Within Meep, on r2SCAN, ReB3 (P-6m2) is found to have a wire-grid extinction ratio at 193 nm of 30.6 dB and a wire-grid transmittance at 193 nm of 27 %.
hexagonal GeSb4Te7 (P-3m1) was studied in Meep, on r2SCAN+rVV10 with the gap of HSE06, where its wire-grid extinction ratio at 193 nm equals 11.1 dB and its wire-grid transmittance at 193 nm equals 23 %.
Within Meep, on r2SCAN+rVV10 with the gap of HSE06, Mg2Hg2Te3I2 (I-4m2) is found to have a wire-grid extinction ratio at 193 nm of 30.6 dB and a wire-grid transmittance at 193 nm of 27 %.
tetragonal Mg₁₉Zn₈N₁₈ (I4/mmm) was studied in Meep, on r2SCAN with the gap of HSE06, where its wire-grid extinction ratio at 193 nm equals 58.5 dB and its wire-grid transmittance at 193 nm equals 28 %.
Within Meep, on r2SCAN with the gap of HSE06, monoclinic Ca₂MgZn₄ON₄ (P2₁/m) is found to have a wire-grid extinction ratio at 193 nm of 39.6 dB and a wire-grid transmittance at 193 nm of 26 %.
Within Meep, on r2SCAN, cubic FeZn₇ (Fm-3m) is found to have a wire-grid extinction ratio at 193 nm of 5.7 dB and a wire-grid transmittance at 193 nm of 27 %.
La4O4Se3 (Amm2) was studied in Meep, on r2SCAN+rVV10 with the gap of HSE06, where its wire-grid extinction ratio at 193 nm equals 38.1 dB and its wire-grid transmittance at 193 nm equals 25 %.
Within Meep, on r2SCAN with the gap of G0W0 from r2SCAN, Ac2Ti2O7 (Cmc21) (gap: G0W0, wavelength: 193, period: 100, width: 30, height: 150) is found to have a wire-grid extinction ratio at 193 nm of 38.4 dB and a wire-grid transmittance at 193 nm of 21 %.
orthorhombic CaIn₂SnN₄ (Pmn2₁) (gap: HSE06, wavelength: 193, period: 100, width: 30, height: 150) was studied in Meep, on r2SCAN with the gap of HSE06, where its wire-grid extinction ratio at 193 nm equals 46.7 dB and its wire-grid transmittance at 193 nm equals 27 %.
tetragonal LaGd₄Y₃O₈Te₂F₄ (P4mm) (gap: HSE06, wavelength: 193, period: 100, width: 30, height: 150) was studied in Meep, on r2SCAN with the gap of HSE06, where its wire-grid extinction ratio at 193 nm equals 49.2 dB and its wire-grid transmittance at 193 nm equals 28 %.
Within Meep, on r2SCAN+U with the gap of HSE06, CuNbO3 (C2/m) is found to have a wire-grid extinction ratio at 193 nm of 34.2 dB and a wire-grid transmittance at 193 nm of 28 %.
GeSb3O6 (P21) was studied in Meep, on r2SCAN+rVV10 with the gap of HSE06, where its wire-grid extinction ratio at 193 nm equals 46.6 dB and its wire-grid transmittance at 193 nm equals 27 %.
monoclinic ScGaTi₄Nb₂O₁₆ (P2) was studied in Meep, on r2SCAN with the gap of HSE06, where its wire-grid extinction ratio at 193 nm equals 31.1 dB and its wire-grid transmittance at 193 nm equals 26 %.
kesterite Ag₂FeSnS₄ was studied in Meep, on r2SCAN with the gap of HSE06, where its wire-grid extinction ratio at 193 nm equals 37.3 dB and its wire-grid transmittance at 193 nm equals 24 %.
orthorhombic Zn₇InCrSn₃ON₁₁ (Pmn2₁) (gap: own, wavelength: 193, period: 100, width: 30, height: 150) was studied in Meep, on r2SCAN with the gap of VASP's r2SCAN, where its wire-grid extinction ratio at 193 nm equals 31.9 dB and its wire-grid transmittance at 193 nm equals 28 %.
monoclinic Ba₂GaO₂N (C2/c) was studied in Meep, on r2SCAN with the gap of HSE06, where its wire-grid extinction ratio at 193 nm equals 30.6 dB and its wire-grid transmittance at 193 nm equals 28 %.
Pd19Pt2Au6O30 (Immm) (gap: HSE06, wavelength: 193, period: 100, width: 30, height: 150) was studied in Meep, on r2SCAN, where its wire-grid extinction ratio at 193 nm equals 28.1 dB and its wire-grid transmittance at 193 nm equals 28 %.
orthorhombic SrSbO₂Br (Cmcm) (gap: HSE06, wavelength: 193, period: 100, width: 30, height: 150) was studied in Meep, on r2SCAN with the gap of HSE06, where its wire-grid extinction ratio at 193 nm equals 32.0 dB and its wire-grid transmittance at 193 nm equals 23 %.
Within Meep, on r2SCAN with the gap of HSE06, monoclinic SiTeS (P2₁/c) is found to have a wire-grid extinction ratio at 193 nm of 32.5 dB and a wire-grid transmittance at 193 nm of 26 %.
Within Meep, on r2SCAN+rVV10 with the gap of HSE06, monoclinic BiZn₄Sb₇O₁₆ (Pm) is found to have a wire-grid extinction ratio at 193 nm of 33.4 dB.
hexagonal InAlO₃ (P6₃/mmc) was studied in Meep, on r2SCAN with the gap of HSE06, where its wire-grid extinction ratio at 193 nm equals 8.9 dB and its wire-grid transmittance at 193 nm equals 58 %.
monoclinic FePdS (P2₁/m) (gap: HSE06, wavelength: 193, period: 100, width: 30, height: 150) was studied in Meep, on r2SCAN, where its wire-grid extinction ratio at 193 nm equals 29.1 dB and its wire-grid transmittance at 193 nm equals 28 %.
Within Meep, on r2SCAN with the gap of HSE06, cubic TlF (thallium(I) fluoride) (Fm-3m) is found to have a wire-grid extinction ratio at 193 nm of 37.3 dB and a wire-grid transmittance at 193 nm of 29 %.
columbite-type NiV2O6 (Pbcn) was studied in Meep, on r2SCAN+U with the gap of HSE06, where its wire-grid extinction ratio at 193 nm equals 30.2 dB and its wire-grid transmittance at 193 nm equals 28 %.